First-principles data

Sb_6/1T-SnS2 (monolayer), lowest-energy isomer identified, without surface reaction | HSE06+D3(BJ)//r2SCAN+rVV10 (remark: the same calculation in r2SCAN+rVV10 missed its lab check) | average adatom–adatom binding energy per atom of the cluster, isolated-adatom reference (positive = attractive) 1.64 eV | per-atom atomisation energy of the adsorbed cluster into gas-phase atoms, leaving the clean slab 2.49 eV | ΔE of fission into supported clusters of size 4 and 2 1.63 eV
adsorbed W_5 cluster on the clean (001) surface of C54-type TiSi2, lowest-energy isomer identified, without surface reaction | GGA-PBEsol (remark: the same calculation in r2SCAN+rVV10 missed its lab check; rests on an intact structure that is metastable against reacting with the surface; the thin slab distorts; the surface is metastable, as it has a lower form) | average adatom–adatom binding energy per atom of the cluster, isolated-adatom reference (positive = attractive) 1.42 eV | reaction energy for cluster(N) → cluster(N−1) + isolated adatom, all adsorbed 1.62 eV | formation energy per atom relative to the bulk metal 1.71 eV | per-atom atomisation energy of the adsorbed cluster into gas-phase atoms, leaving the clean slab 7.44 eV | ΔE of fission into supported clusters of size 3 and 2 2.49 eV
clean RuO2(110) surface with an adsorbed Fe_4 cluster, lowest-energy isomer identified, without surface reaction | GGA-PBEsol (remark: the same calculation in r2SCAN+rVV10 missed its lab check; the slab's magnetism may be an artefact) | average adatom–adatom binding energy per atom of the cluster, isolated-adatom reference (positive = attractive) 0.48 eV | formation energy per atom relative to the bulk metal 0.88 eV | per-atom atomisation energy of the adsorbed cluster into gas-phase atoms, leaving the clean slab 4.78 eV | ΔE of fission into supported clusters of size 2 and 2 0.97 eV
clean RuAl(110) surface with an adsorbed W_4 cluster, lowest-energy isomer identified, without surface reaction | RPBE (remark: the same calculation in r2SCAN+rVV10 missed its lab check) | average adatom–adatom binding energy per atom of the cluster, isolated-adatom reference (positive = attractive) 0.34 eV | reaction energy for cluster(N) → cluster(N−1) + isolated adatom, all adsorbed 0.63 eV | formation energy per atom relative to the bulk metal 1.61 eV | per-atom atomisation energy of the adsorbed cluster into gas-phase atoms, leaving the clean slab 6.05 eV | ΔE of fission into supported clusters of size 2 and 2 0.58 eV
6-atom Pd nanocluster on the (101) face of α-cristobalite SiO2 carrying 2.4 Me3SiO groups/nm² and 2.4 OH groups/nm², lowest-energy isomer identified, without surface reaction | r2SCAN+rVV10 (remark: this method missed its lab check; may include a change of the surface itself; an atom lies within the surface; rests on an intact structure that is metastable against reacting with the surface) | average adatom–adatom binding energy per atom of the cluster, isolated-adatom reference (positive = attractive) 0.72 eV | reaction energy for cluster(N) → cluster(N−1) + isolated adatom, all adsorbed 1.04 eV | ΔE of fission into supported clusters of size 4 and 2 1.68 eV | ΔE of fission into supported clusters of size 3 and 3 2.53 eV
Sb_6/1T-HfS2 (monolayer), lowest-energy isomer identified, without surface reaction | HSE06+D3(BJ)//r2SCAN+rVV10 (remark: the same calculation in r2SCAN+rVV10 missed its lab check) | average adatom–adatom binding energy per atom of the cluster, isolated-adatom reference (positive = attractive) 1.77 eV | per-atom atomisation energy of the adsorbed cluster into gas-phase atoms, leaving the clean slab 2.51 eV | ΔE of fission into supported clusters of size 4 and 2 1.51 eV
monolayer MoSe2 with an adsorbed Ti_4 cluster, lowest-energy isomer identified, without surface reaction | HSE06+D3(BJ)//r2SCAN+rVV10 (remark: the same calculation in r2SCAN+rVV10 missed its lab check; rests on an intact structure that is metastable against reacting with the surface) | average adatom–adatom binding energy per atom of the cluster, isolated-adatom reference (positive = attractive) 0.79 eV | per-atom atomisation energy of the adsorbed cluster into gas-phase atoms, leaving the clean slab 2.82 eV | ΔE of fission into supported clusters of size 2 and 2 1.78 eV
Cu_6 on hydroxylated monoclinic HfO2(-111), terminal OH density 2.3 nm⁻², bridging OH density 2.3 nm⁻², lowest-energy isomer identified, without surface reaction | r2SCAN+rVV10 (remark: this method missed its lab check) | average adatom–adatom binding energy per atom of the cluster, isolated-adatom reference (positive = attractive) 1.17 eV